Calculated properties

[LAK] ordered Mg0.75Zn0.25O (space group Pmmm, orthorhombic), -3% uniaxial deformation along [100], cell otherwise fixed: theoretical Eg (direct) = 4.675 eV
[HSE06@PBE] MgCdZn2O4 (space group Pm, monoclinic), (100) biaxial strain, ε∥ = +3%, ε⊥ = 0: theoretical Eg (direct) = 2.187 eV
[WC] B3 aluminium antimonide, -2% uniaxial strain parallel to [111]: theoretical Eg (direct) = 1.129 eV; vs experiment: unstrained AlSb (F-43m): smallest direct gap 2.22 eV (300 K, optical)
[vdW-DF] Ba2HfZrO6 (space group P4/mmm, tetragonal), under 4.5 GPa pressure: theoretical Eg (direct) = 3.623 eV
[HSE06@PBE] Al2InN3 (space group P-3m1, trigonal), -1% biaxial strain parallel to (0001): theoretical Eg (direct) = 3.952 eV
[RPBE] cadmium selenate (space group Cmcm, orthorhombic): theoretical Eg (direct) = 1.589 eV
[PBEsol0] GeSb2S4 (space group R3m, rhombohedral), +1% uniaxial strain parallel to [0001]: theoretical Eg (direct) = 0.891 eV
[DFT-PBE] Ga4AlP3As2 (space group Cm, monoclinic): theoretical Eg (direct) = 1.543 eV
[HSE06@PBE] GeSi2 (space group P-3m1), -1.2% uniaxial strain along [1-100]: theoretical Eg (direct) = 1.907 eV
[HSE06@PBE] Y2GeSiO7 (space group Cm), -1.5% uniaxial strain along [001]: theoretical Eg (direct) = 6.152 eV
[GW (G0W0@PBE)] YLuO3 (space group P3m1, trigonal) (remark: doubtful: the result may have an error that comes from the set-up or the analysis): theoretical Eg (direct) = 4.460 eV
[DFT (r2SCAN)] BaS (space group F-43m): theoretical Eg (direct) = 3.698 eV; vs experiment: BaS (NaCl type, Fm-3m): smallest direct gap 3.94 eV (single crystal, 2 K, direct gap at X point)
[r2SCANh] Sc2HfSiO7 (space group Cm, monoclinic): theoretical Eg (direct) = 6.120 eV
[vdW-DF-C09] GeSb2Se4 (space group I-4m2) (remark: doubtful: the gap is so narrow that the bands may be crossed or inverted): theoretical Eg (direct) = 0.172 eV
[HSE03] SrAl2TiO6 (space group P4/mmm): theoretical Eg (direct) = 1.498 eV
[HSE06@PBE] ordered SnSe0.5Te0.5, nanosheet, strained +3% along both in-plane axes: theoretical Eg (direct) = 1.281 eV